aqueous oxidation of the Si-Si bond of SiH(OH)-Si on an edge of a ten-atom cage cut from silicon and capped with H, as on a (100) face (a cluster model of silicon) by peracetic acid, 3 further explicit waters, etchant at 1 mol/L, multistep oxidation / r2SCAN-D4/SMD//B3LYP-D4 (remark: this method missed its lab check; a lower path may exist) / ΔG‡(25 °C, largest rise from reactants or any earlier minimum) 59.8 kJ/mol / log10 k (Eyring, per bond, k in s⁻¹, 25 °C, 1 M etchant) 2.3
amorphous HfO₂ with 6.7×10¹⁴ OH/cm², reaction O-[C8H11O2Si]* + Hf(NMe2)4 → O-Hf(NMe2)3* + [C8H11O2Si]NMe2* (Hf(NMe2)4 = tetrakis(dimethylamido)hafnium) at a full inhibitor layer of trimethoxy(phenyl)silane (bound by SiPh(OMe)3 + H* → SiC8H11O2* + CH4O; 2.5 per nm²), 1.19 nm² cell / rev-vdW-DF2//r2SCAN+rVV10 (remark: not checked against measurements; from a constrained structure, not a true saddle; one patch of a glass that a learned potential made) / transition-state level, with the zero of energy at the separated reactants 3.85 eV / barrier height measured from the adsorbed state 4.56 eV
rhombohedral barium titanium oxide (R3m), Cr in an interstitial position (Crᵢ) / r2SCAN with HSE06 band edges (remark: a lower state may be missing; the carriers may be the host's own; a charge may not be stable; a further charge may be stable) / highest thermodynamically stable charge state 6 e
amorphous mixed oxide of indium, gallium and zinc in the atomic proportions 3:1:1, O vacancy (charge +1; the missing O was bonded to 4 In; nearest metals In at 2.2 Å, In at 2.2 Å, In at 2.3 Å, In at 2.3 Å and Ga at 3.8 Å) / LAK on r2SCAN geometries (remark: not checked against measurements; a learned potential made the glass; it may ionize in a larger cell; this form is never the stable one in HSE06) / standard deviation σ of the entire In, Ga and H hyperfine pattern in ESR 409.0 mT / rms EPR linewidth ΔB_rms (whole pattern, In, Ga and H hyperfine structure, top-contributing nucleus left out) 14.0 mT / spin participation ratio (as a fraction of a cell of about 170 atoms) 0.037
amorphous Ga-Zn oxide (Ga:Zn = 1:1), O atom (bonded to 2 Ga and 1 Zn; 2.57 Å from the defect) at interstitial H (charge -1; as a hydroxyl; nearest metals Ga at 2.4 Å, Ga at 2.5 Å, Zn at 2.5 Å, Ga at 2.7 Å and Ga at 2.9 Å) / HSE06 on r2SCAN geometries (remark: such values missed their lab check; a learned potential made the glass; metals trap two of the electrons, and in HSE06 such forms are almost never as stable as charge +1; includes a lasting rearrangement of the glass) / ¹⁷O quadrupolar coupling constant C_Q 5.95 MHz
Si(001)-(2×1):H surface, apart from the reacting sites, reaction SiH3CH3(g) → SiH2CH3* + H* (dissociative adsorption; SiH2CH3 goes to the Ge atom and H to the Si atom) at the two atoms of one dimer (bare Si and bare Ge), 2.36 nm² cell / transition-state theory on ωB97M-V//r2SCAN+rVV10 (remark: r2SCAN+rVV10 missed its lab check on barriers) / base-10 logarithm of the per-site rate (s⁻¹, per free site) of barrier crossing from the gas at 1 Torr and 400 °C 2.3 / base-10 logarithm of the per-site rate (s⁻¹, per free site) of barrier crossing from the gas at 1 Torr and 600 °C 2.2 / base-10 logarithm of the per-site rate (s⁻¹, per free site) of barrier crossing from the gas at 1 Torr and 800 °C 2.2 / base-10 logarithm of the per-site rate (s⁻¹, per free site) of barrier crossing from the gas at 1 Torr and 1000 °C 2.2 / log₁₀ of the first-order rate constant for reaction from the adsorbed state, in s⁻¹, at 400 °C 8.6 / log₁₀ of the first-order rate constant for reaction from the adsorbed state, in s⁻¹, at 600 °C 9.3
two-atom system of uncharged V and Ni in free space, lowest electronic state found, relative to the separate atoms / scalar-relativistic r2SCAN (remark: not checked against measurements) / interaction energy at a separation of 0.5 Å 1099.8 eV / interaction energy at a separation of 0.6 Å 559.8 eV / interaction energy at a separation of 0.7 Å 304.7 eV
Y-doped wurtzite GaN with Y on 33.3% of cation sites, (0001) film at 0% biaxial strain, one quasi-random Ga32Y16N48 cell, uniform polarization reversal through the layered hexagonal structure / r2SCAN+rVV10 (remark: this method missed its lab check; real films switch at far lower fields) / Ec,int from the path's maximum slope, forward direction 28.1 MV/cm / backward-switching intrinsic Ec, from the steepest gradient of the energy–polarization path 28.3 MV/cm
GaN (hexagonal, P63mc) with 2.78% O occupancy on the N site (1.2×10²¹ cm⁻³), periodic array of neutral dopants, at the undoped r2SCAN lattice, no spin-orbit coupling / r²SCAN (remark: not checked against measurements) / M_rms·V_cell for dopant scattering of electrons (q = 0.61 Å⁻¹, states 1.21 eV from Ec) 120 eV Å³
gaseous W(OMe)⁻, anion of: methoxotungsten / ωB97M-V//ωB97X-D3(BJ) / GS spin multiplicity 5
Cl segregant at the coincidence interface between Mo(110) and β-Si₃N₄(0001), one solute atom per 1.05 nm², matched at 15:2 surface cells, rotated by 19.5°, Si3N4 strained by 3.6% and 1.5% / r²SCAN (remark: this method missed its lab check; an idealized interface, with no sites tried inside the Si3N4; the fracture surfaces are metastable) / ΔW_sep per solute atom (Rice-Wang), solute on the Mo fracture surface, negative for embrittlement -2.87 eV / ΔW_sep per unit area, solute staying with the Mo slab on separation -0.44 J m⁻²
Hf₀.₅Zr₀.₅O₂ (Pca2₁) doped with Si at 6.25% of the cation sublattice, stress-free, one quasi-random Hf15Zr15Si2O64 cell / HSE06 (remark: not checked against measurements; the polar phase is strongly distorted; the cell is held, and may deform if free) / one third of the trace of the optical dielectric tensor 4.43